Diffusion of Ag-site Ni via Ag vacancies in Ag (space group Fm-3m) (path: the lowest for long-range travel) was studied in r²SCAN, where its migration energy equals 0.81 eV. diffusion of the Mo self-interstitial along the (112)[1-10] symmetric tilt grain boundary in C11b MoSi2 was studied in r²SCAN (remark: not checked against measurements; a path might leave an antisite behind), where its migration energy barrier in the [11-1] direction equals 2.75 eV, its lowest activation energy for migration along the boundary minus that in the bulk equals 0.92 eV and its migration barrier in the easiest direction minus the bulk's, plus the segregation energy equals -5.01 eV.